Calculated properties

Formula, Space group, Case, Functional, Remark, Result
HfNb3Si2C6, P3m1, -, PET-MAD-S 1.6 (machine-learned potential), without LO-TO splitting, highest-frequency Γ mode without LO–TO splitting 815 cm⁻¹
orthorhombic MnPt2Al, "Cmmm, No. 65", -, rVV10, not the ground state, magnetization M 1.04 μB/atom
triclinic Ge2H7N3O2, "P-1, No. 2", -, r2SCAN+D3(BJ), -, theoretical density 2.530 g/cm^3; mean nearest-neighbor separation 1.309 angstrom; a 4.618 angstrom; cell length b 6.723 angstrom; c 10.09 angstrom; mean bond length between the Ge site and its 2 nearest neighbours 1.520 angstrom
tetragonal RbKMgSnTe4, "P4222, No. 93", -, MACE-MPA-0 (machine-learned potential), -, volume per atom 36.1 A^3/atom
orthorhombic CoPt2Cu3, "Pmmm, No. 47", under biaxial strain of +0.5% in the (001) plane, WC, -, DOS within ~0.2 eV of E_F 0.711 states/eV per atom; DOS spin polarization near E_F -48.71 %; largest single-site spin moment (m_max) 1.884 μB
trigonal Rh2Al3, "P-3m1, No. 164", -, PBEsol, -, volume per atom 15.2 A^3/atom
Ru4CuGa5, P4/mmm, -, r2SCAN+SOC, -, heat of formation -0.29 eV/atom
monoclinic Hf3Nb2C4, "C2/m, No. 12", -, r2SCAN, -, volume per atom 13.2 A^3/atom